{"compound": "Mo(NH3)F(ad) → Mo(NH3)(ad) + F(ad) on β-Mo2N(001) (Mo/N-terminated)", "method": "RPBE//rev-vdW-DF2", "remark": "this method puts whole depositions too far uphill", "energy change of the surface reaction, each species adsorbed on its own [eV]": 0.14}
{"compound": "gas-phase dissociation SiF2(OEt)⁺ → SiF(OEt)⁺ + F", "method": "ωB97M-V//ωB97X-D3(BJ)", "remark": "not checked against measurements", "ΔE of dissociation at 0 K [eV]": 6.10}
{"compound": "a-InGaZnO4 (cooling rate 3 K/ps)", "system": "In atom (bonded to 6 O; 3.36 Å from the defect) at interstitial H (charge -1; as H on metal; nearest metals Zn at 1.6 Å, In at 1.8 Å, In at 3.4 Å, In at 3.4 Å and Zn at 3.4 Å)", "method": "DFT (r2SCAN)", "remark": "not checked against measurements; a learned potential made the glass; usually not the lowest form at this charge; includes a lasting rearrangement of the glass; without the cell's charged background, about 0.2 eV higher per unit of positive charge; with the core hole its sign may differ", "initial-state ΔBE(In 1s) vs. the In mean in the defect-free film [eV]": -0.20, "defect-induced initial-state shift in the In 1s binding energy of the same atom [eV]": 0.04}
{"compound": "Ir_4/β-Si3N4(10-10) with surface NH2 and NH densities of 4.5 and 4.5 nm⁻², respectively", "system": "before reaction with the surface", "method": "DFT-PBEsol", "remark": "the same calculation in r2SCAN+rVV10 missed its lab check; may include a change of the surface itself; an atom lies within the surface; a lower flat form between the capping groups may have been missed; rests on an intact structure that is metastable against reacting with the surface", "energy of the heaped or upright form less the flat-lying form [eV]": -0.91}
{"compound": "bare α-Al2O3(0001)", "system": "surface Al atom (bonded to 3 O, and to C of the adsorbate; 0.2 Å above the adsorbate-free surface's top heavy atom) beside intact adsorbed GaEt3, coverage 0.73 per nm²", "method": "r2SCAN ΔSCF on r2SCAN+rVV10 geometries", "remark": "its lab check passed, but had no case like this; its calibration, in a metal, may not carry over; at best metastable, as a reacted form is lower", "Al 2p3/2 core-level binding energy (CLBE, from the surface's pre-adsorption vacuum level, aligned to one measured peak) [eV]": 79.02}
{"compound": "indium gallium oxide (amorphous, 1 In per 2 Ga)", "system": "In atom (neighbours O at 2.05, 2.16, 2.23, 2.28, 2.29, 2.33 and 2.56 Å; nearest metal Ga at 3.03 Å), melt-quench model no. 1, without defects", "method": "DFT (r2SCAN)", "remark": "not checked against measurements; a learned potential made the glass", "initial-state ΔBE(In 1s) vs. the In mean in the defect-free film [eV]": -0.13}
{"compound": "pristine (001) facet of C54-type TiSi2", "system": "surface Ti atom (bonded to 6 Si, and to N of the adsorbate; 0.1 Å below the adsorbate-free surface's top heavy atom) beside reacted NO (split into N (on Si and Ti) and O (on Si and Ti)), θ = 0.64 nm⁻²", "method": "PBEsol ΔSCF on r2SCAN+rVV10 geometries", "remark": "its lab check passed, but had no case like this; the thin slab distorts; the surface is metastable, as it has a lower form; its calibration, in a metal, may not carry over; other products may be lower", "Ti 2p3/2 BE (vs. E_F, one-point calibration to experiment) [eV]": 453.88}
{"compound": "N2 adsorbed on Al-terminated γ-TiAl(110)", "method": "detailed balance with unit sticking on optB88-vdW//rev-vdW-DF2", "remark": "the same calculation in rev-vdW-DF2 missed its lab check on binding energies", "log10(k_des/s⁻¹) at 200 °C": 3.4, "log10(k_des/s⁻¹) at 300 °C": 5.7, "log10(k_des/s⁻¹) at 400 °C": 7.3}
{"compound": "otherwise H-covered Si(110)", "system": "band of the Si-H stretch of SiH bonded to three Si (2 modes per cell) at the reacting site before the step SiH3Cl(g) → SiH3* + Cl* (at two bonded surface atoms (bare Si and bare Si)), 1.3 nm² cell", "method": "r2SCAN+rVV10", "remark": "not checked against measurements; this method's intensities are noisy on Si and Ge, and weak ones by twofold or more", "IR intensity per cell with the field normal to the surface [km/mol]": 19}
{"compound": "TiCl4 on Si0.5Ge0.5(100) whose Si–Ge dimers carry OH on Si and H on Ge, alternating sides along the row", "system": "0.82 intact molecules per nm²", "method": "r2SCAN+rVV10", "remark": "one random arrangement of the alloy", "shortest adsorbate–surface Ti–O distance [Å]": 2.18, "minimum H-bond length, surface O-H···Cl (H···acceptor distance) [Å]": 2.36, "maximum change in Ti–Cl bond length upon adsorption [Å]": 0.062}
{"compound": "Al2Pt", "space_group": "Fm-3m, #225", "system": "V_Pt", "method": "RPBE", "remark": "the same calculation in r2SCAN missed its lab check on diffusion in compounds", "effective E_f of the defect in stoichiometric material at 300 °C [eV]": 1.61}
{"compound": "GaN", "space_group": "P63mc, #186", "system": "substitutional Sc on the Ga site at the (10-10) IDB*, q = 0", "method": "DFT (r2SCAN)", "remark": "not checked against measurements", "segregation energy at the site closest to the fault plane (negative = bound) [eV]": -0.116}
{"compound": "amorphous mixed oxide of indium, gallium and zinc in the atomic proportions 2:1:2", "system": "Zn atom (bonded to 4 O; 2.74 Å from the defect) at interstitial H (charge +1; as a hydroxyl; nearest metals In at 2.6 Å, In at 2.7 Å, Zn at 2.7 Å, Zn at 2.8 Å and Zn at 3.0 Å)", "method": "DFT (r2SCAN)", "remark": "such values missed their lab check; a learned potential made the glass", "C_Q(⁶⁷Zn) [MHz]": 38.5, "EFG asymmetry parameter η": 0.20}
{"compound": "Fe/1H-MoSe2 free-standing monolayer with one Se2 double vacancy, both Se atoms of a column removed (one Fe atom)", "method": "RPBE on r2SCAN+rVV10 geometries", "remark": "not checked against measurements; assumes that the spin changes freely; leaving the opening costs more", "through-sheet diffusion barrier from where the atom lands [eV]": 1.51}
{"compound": "Mo", "space_group": "Im-3m, #229", "system": "N atoms randomly occupying interstitial sites, 6.0 defects per 100 lattice sites", "method": "r2SCAN on PBEsol geometries", "N(E_F) [states/(eV atom)]": 0.63}
{"compound": "isolated neutral V–Ga atom pair", "system": "lowest electronic state found, interaction energy divided by the bare nuclear Coulomb repulsion", "method": "scalar-relativistic r2SCAN", "remark": "not checked against measurements", "screening function at an interatomic distance of 0.25 Å": 0.188, "screening function at an interatomic distance of 0.3 Å": 0.146, "screening function at an interatomic distance of 0.35 Å": 0.117, "screening function at an interatomic distance of 0.4 Å": 0.0952, "screening function at an interatomic distance of 0.45 Å": 0.0745, "screening function at an interatomic distance of 0.5 Å": 0.0584}